harmonic transition-state theory on optB88-vdW//rev-vdW-DF2 run on decomposition of adsorbed SiOC(CH3)(CHC(CH3)(O)) to adsorbed acetylacetonate and adsorbed atomic silicon on the (10-15) surface of ruthenium, acac: acetylacetonate (remark: the same calculation in rev-vdW-DF2 missed its lab check on barriers) finished: log₁₀ of the forward rate constant kf (s⁻¹) at 200 °C = 7.1, log₁₀ of the forward rate constant kf (s⁻¹) at 300 °C = 8.2, log₁₀ of the forward rate constant kf (s⁻¹) at 400 °C = 9.0, log10(k_rev/s⁻¹) at 300 °C, per site at unit coverages = 5.4